{"compound": "AlInGa4P4Sb2", "space_group": "P1", "method": "optB86b-vdW", "remark": "doubtful: it includes the strain energy of another functional's geometry", "enthalpy of formation [eV/atom]": -0.28}